First-principles data

Task: estimate the rev-vdW-DF2 result for a supported Mo_6 cluster on bare m-ZrO₂(-111) (lowest-lying isomer found, unreacted with the support) (remark: the same calculation in r2SCAN+rVV10 missed its lab check).
Answer: energy per atom relative to the bulk metal 2.15 eV, mean adsorption energy per atom relative to free atoms (positive = exothermic) 4.60 eV, energy to split into supported clusters of 4 and 2 atoms 3.14 eV and energy to split into supported clusters of 3 and 3 atoms 3.66 eV

Task: estimate the rev-vdW-DF2 result for a cluster of 2 Nb atoms on the bare GaN(10-10) surface (lowest-lying isomer found, unreacted with the support) (remark: the same calculation in r2SCAN+rVV10 missed its lab check; rests on an intact structure that is metastable against reacting with the surface).
Answer: energy per atom relative to the bulk metal 1.89 eV